First-principles data

r²SCAN gives K3AuSn4 (No. 59) an enthalpy of formation of -0.39 eV/atom. r²SCAN gives AuSi (No. 63) an enthalpy of formation of -0.01 eV/atom.